| Crystal | Space group | Functional | Absorption of a small sphere in water (400 to 700 nm) [μm²/μm³] | Absorption of a small sphere in water (700 to 1350 nm) [μm²/μm³] |
|---|---|---|---|---|
| barium yttrium telluride (BaYTe₂) | R3m | r2SCAN+rVV10 | 6.0 | 20 |
| nickel antimonide (Ni₃Sb) | Pmmn | r2SCAN meta-GGA | 23 | 6.2 |
| NaCl3 | Pm-3n | r2SCAN meta-GGA | 84 | 7.9 |
| Pd₉Si₂Sb | P4/mmm | r2SCAN meta-GGA | 11 | 2.5 |
| palladium bismuth arsenide (Pd₅BiAs) | P4/mmm | r2SCAN meta-GGA | 17 | 5.1 |
| intermetallic La₂NiIrGa | P4/nmm | r2SCAN meta-GGA | 15 | 5.1 |
| intermetallic Ca₅Pt₃ | P6₃/mcm | r2SCAN meta-GGA | 30 | 5.6 |
| intermetallic NbPd₆Cu₅ | Cmmm | r2SCAN meta-GGA | 12 | 3.2 |